Simulation summary

We ran HSE06 on r2SCAN geometries on Ge (Fd-3m) with V on 3.12% of the Ge sites (1.4×10²¹ cm⁻³) (periodic array of neutral dopants, at the undoped r2SCAN lattice, no spin-orbit coupling, conduction band edge taken at L) (remark: not checked against measurements; unreliable, as the coarse k-mesh may polarize the carriers falsely) and found that its total spin moment per impurity is 3 Bohr magnetons, its local spin moment m_V is 2.37 Bohr magnetons and its magnetic moment on the nearest neighbors of V is -0.02 Bohr magnetons.
We ran r2SCAN meta-GGA on niobium-doped rutile GeO$_2$ (P42/mnm), 4.17% Ge-site substitution, 1.5×10²¹ cm⁻³ (periodic array of neutral dopants, at the undoped r2SCAN lattice, no spin-orbit coupling) (remark: not checked against measurements) and found that its total spin moment per impurity is 1 Bohr magnetons, its local spin moment m_Nb is 0.76 Bohr magnetons and its magnetic moment on the nearest neighbors of Nb is -0.05 Bohr magnetons.
When β-Ga2O3 (C2/m) with V on 4.17% of the Ga sites (1.6×10²¹ cm⁻³) (periodic array of neutral dopants, site beside 6 O, at the undoped r2SCAN lattice, site symmetry m, no spin-orbit coupling) is calculated with r2SCAN meta-GGA (remark: not checked against measurements), the total spin moment per impurity is 2 Bohr magnetons, the local spin moment m_V is 1.85 Bohr magnetons and the magnetic moment on the nearest neighbors of V is -0.03 Bohr magnetons.